- Sn₃Ru₂Fe (Imma): PBEsol density of states within about 0.4 eV of the Fermi energy 0.646 states/eV per atom, spin polarization P close to the Fermi level -32.50 %, largest normal-mode wavenumber at the simulation cell's Brillouin-zone center 253.9 cm^-1, largest on-site spin moment 2.580 μ_B, mixing enthalpy with respect to P6/mmm FeSn and P6/mmm RuSn -82.92 meV atom⁻¹
- Y2Ir3PtSi4 (C222), Sn substituting for Si (site 3 of 3), 1 in 12: PBEsol substitution energy E_sub 1.56 eV
- TiHf₃Se₈, neutral Se vacancy (site 4 of 4) in a sheet, supercell of 36 atoms: r2SCAN separation of the outermost nuclei along the surface normal 3.277 Å, average displacement of first-nearest-neighbor atoms away from the defect site 0.381 Å, largest displacement magnitude among host-lattice atoms 0.407 Å
- SnZr₃O₈ (I4̄2m): r2SCAN (remark: doubtful: the cell and its end members may not have kept one structure) mixing enthalpy with respect to P42/nmc ZrO₂ and P42/nmc SnO₂ -10.97 meV atom⁻¹
- NbScB₃ (Cmcm), (0 0 1) facet, film thickness 9.3 Å: PBEsol density of states within about 0.2 eV of the Fermi energy 0.375 states/eV per atom
- Co₆WNb (P6̄m2): PBEsol cell parameter a 5.070 Å, c-axis length 4.068 Å
- CaZnTeO5 (C2/c), Ga substituting for Zn, 1 in 4: PBEsol substitution energy E_sub -0.32 eV
- YSeO₃F (P2₁/c), (0 0 1) facet, film thickness 7.0 Å: HSE06 ⟨d_NN⟩ 1.861 Å, slab thickness between the outermost nuclei 7.262 Å, separation of the closest pair of atoms 1.663 Å
- Ag₂RuSc₃, (110)-oriented film, ca. 9 Å thick, in the ordered crystal's own setting: HSE06 workfunction 3.68 eV
- spinel magnesium orthogermanate, Cu on the Ge site, 12.5% Cu doping: HSE06 computed largest E_g near the Fermi energy 3.212 eV, computed E_LUMO − E_HOMO 1.883 eV, net magnetic moment of the simulation cell (spin only) 3 μ_B, largest on-site spin moment 1.146 μ_B; vs observed: Mg2GeO4 (spinel, Fd-3m): optical gap = 5.1 eV (film, spectroscopic ellipsometry)
- Mg₃Ba₄ (Cmmm): PBEsol density of states within about 0.4 eV of the Fermi energy 1.286 states/eV per atom
- Al₂Ga₂Mn₃, (100)-oriented film, approximately 8 Å thick, indexed in the ordered unit cell, with In on the outermost Al sites: HISS net magnetization 1.58 μB per atom
- Ga₃In₄As₇ (Cm), Pb on the In site (site 3 of 4), 1 of 12 replaced: OFR2 computed E_LUMO − E_HOMO 0.000 eV
- NiMnPdFe (C2/m): PBEsol (remark: doubtful) density of states within about 0.4 eV of the Fermi energy 1.203 states/eV per atom, spin polarization P close to the Fermi level -16.39 %, largest on-site spin moment 2.654 μ_B
- tricalcium aluminate (Ca₃Al₂O₆) (I4/mmm), (1 0 1) facet, film thickness 10.8 Å: WC ionisation energy 4.77 eV
- ZnAuMg₂Ba (I4mm), (1 0 0) facet, film thickness 4.5 Å: HSE06 (remark: doubtful) workfunction 2.63 eV
- Ga₂Au₂Y (I4/mmm), (1 0 0) facet, film thickness 7.9 Å: rMS-RPBEl density of states within about 0.2 eV of the Fermi energy 0.583 states/eV per atom
- Al₂NiRu₂ (I4mm), (1 1 0) facet, film thickness 6.2 Å: HSE06 density of states within about 0.2 eV of the Fermi energy 0.454 states/eV per atom
- Cs2TlTiBr6 (I4/mmm): PBEsol net magnetic moment of the simulation cell (spin only) 3 μ_B, largest on-site spin moment 0.870 μ_B
- Ta3CuAu2Zn6 (Cmmm): SevenNet-0 (machine-learned potential) volume per atom 15.6 Å3/atom
- Ga₂Au₂Ba (P4/nmm), neutral Ga vacancy (5-fold site), 40-atom supercell, referenced to the pure elements: SevenNet-l3i5 (machine-learned potential) E_f 0.81 eV
- CoRh₂Cr (I4/mmm), (1 0 0) facet, film thickness 5.6 Å: r2SCAN computed band gap 0.00 eV
- K₃CsH₄S₂Se₂ (P1): HSE06 onset energy of strong light absorption (abs. coeff. 10/μm) 4.899 eV, R(589 nm) 7.578 %, index of refraction n for 589 nm light 1.760, optical extinction coefficient at a wavelength of 589 nm 0.000, index of refraction n for 193 nm light 1.792, optical extinction coefficient at a wavelength of 193 nm 0.555
- Pd₂Se₃ (Cmcm), ultrathin sheet, 2-layer-thick film: GW (G0W0 from r2SCAN) computed band gap 0.99 eV